Computed values

[HSEsol] Ni5PbGe (P4/mmm, no. 123): density of states within about 0.2 eV of the Fermi level = 0.142 states/eV per atom, shear modulus (Hill average) = 73.46 GPa, Young's modulus (Hill average) = 194.3 GPa, elastic constant C11 = 261.0 GPa, elastic constant C12 = 146.1 GPa, elastic constant C13 = 141.7 GPa